First-principles data

With DFT-LDA, we obtain for CaAg2P (Cm) (remark: doubtful: the differences between the cells may be largely numerical noise or rounding) a polarization-averaged intraband plasma energy of 3.641 eV and an orientationally averaged ρλ figure of merit of 20.11 10⁻¹⁶ Ω m².

With GGA-PBEsol, we obtain for rhombohedral CuInAu<sub>2</sub>Sn<sub>2</sub> (R3m) a polarization-averaged intraband plasma energy of 6.382 eV, a bare in-plane plasma frequency ω<sub>p</sub>,ab of 6.474 eV, a bare c-axis plasma frequency ω<sub>p</sub>,c of 6.194 eV, an orientationally averaged ρλ figure of merit of 12.79 10⁻¹⁶ Ω m², an ab-plane ρ × λ of 12.44 10⁻¹⁶ Ω m² and a ρλ product along [001] of 13.55 10⁻¹⁶ Ω m².

Calculations on cubic LaPtCu<sub>4</sub> (F-43m) with GGA-PBEsol yield a polarization-averaged intraband plasma energy of 4.189 eV, an orientationally averaged ρλ figure of merit of 12.37 10⁻¹⁶ Ω m², a ν<sub>H</sub> of 0.346, a longitudinal wave speed c<sub>L</sub> in a polycrystal of 4.239 km s⁻¹, an aggregate shear-wave velocity V<sub>S</sub> of 2.054 km s⁻¹ and an elastic Debye temperature θ<sub>D</sub> of 279.3 K.

Calculations on tetragonal PtGaAgZn (P4mm) with GGA-PBEsol yield a polarization-averaged intraband plasma energy of 7.899 eV, a bare in-plane plasma frequency ω<sub>p</sub>,ab of 8.096 eV, a bare c-axis plasma frequency ω<sub>p</sub>,c of 7.489 eV, an orientationally averaged ρλ figure of merit of 8.766 10⁻¹⁶ Ω m², an ab-plane ρ × λ of 8.317 10⁻¹⁶ Ω m² and a ρλ product along [001] of 9.828 10⁻¹⁶ Ω m².

Calculations on Hf2Ge (I4/mcm) (+1.5% uniaxial strain along [100]) with r²SCAN yield a polarization-averaged intraband plasma energy of 3.734 eV, an orientationally averaged ρλ figure of merit of 19.78 10⁻¹⁶ Ω m², a strain energy per atom of 3.048 meV/atom and an applied uniaxial stress (σ > 0 for tension) of 3.380 GPa.

With GGA-PBEsol, we obtain for orthorhombic MoWB (Cmcm) (on the lattice of NbWB) (remark: doubtful) a polarization-averaged intraband plasma energy of 5.280 eV.

Calculations on tetragonal VTiSi (I4/mmm) with GGA-PBEsol (remark: doubtful) yield a polarization-averaged intraband plasma energy of 3.705 eV and a bare c-axis plasma frequency ω<sub>p</sub>,c of 2.893 eV.

With GGA-PBEsol, we obtain for cubic TiHf<sub>2</sub>V (F-43m) (remark: doubtful) a polarization-averaged intraband plasma energy of 5.421 eV and an orientationally averaged ρλ figure of merit of 5.981 10⁻¹⁶ Ω m².

Calculations on rhombohedral AuAg<sub>2</sub>Sn<sub>2</sub>Sb (R-3m) with GGA-PBEsol yield a polarization-averaged intraband plasma energy of 7.582 eV, a bare in-plane plasma frequency ω<sub>p</sub>,ab of 8.283 eV, a bare c-axis plasma frequency ω<sub>p</sub>,c of 5.937 eV, an orientationally averaged ρλ figure of merit of 9.131 10⁻¹⁶ Ω m², an ab-plane ρ × λ of 7.616 10⁻¹⁶ Ω m² and a ρλ product along [001] of 15.16 10⁻¹⁶ Ω m².

Calculations on Cu2In (R3m) with GGA-PBEsol yield a polarization-averaged intraband plasma energy of 7.869 eV, a bare in-plane plasma frequency ω<sub>p</sub>,ab of 7.677 eV, a bare c-axis plasma frequency ω<sub>p</sub>,c of 8.239 eV, an orientationally averaged ρλ figure of merit of 8.832 10⁻¹⁶ Ω m², an ab-plane ρ × λ of 8.943 10⁻¹⁶ Ω m² and a ρλ product along [001] of 8.617 10⁻¹⁶ Ω m².

Calculations on cubic TaPdCu<sub>4</sub> (F-43m) with GGA-PBEsol yield a polarization-averaged intraband plasma energy of 3.927 eV, an orientationally averaged ρλ figure of merit of 10.67 10⁻¹⁶ Ω m², a ν<sub>H</sub> of 0.305, a longitudinal wave speed c<sub>L</sub> in a polycrystal of 5.265 km s⁻¹, an aggregate shear-wave velocity V<sub>S</sub> of 2.789 km s⁻¹ and an elastic Debye temperature θ<sub>D</sub> of 398.5 K.

With GGA-PBEsol, we obtain for BaGe3Si (I4mm) a polarization-averaged intraband plasma energy of 5.650 eV, a bare in-plane plasma frequency ω<sub>p</sub>,ab of 6.221 eV, a bare c-axis plasma frequency ω<sub>p</sub>,c of 4.286 eV, an orientationally averaged ρλ figure of merit of 13.79 10⁻¹⁶ Ω m², an ab-plane ρ × λ of 12.11 10⁻¹⁶ Ω m² and a ρλ product along [001] of 19.09 10⁻¹⁶ Ω m².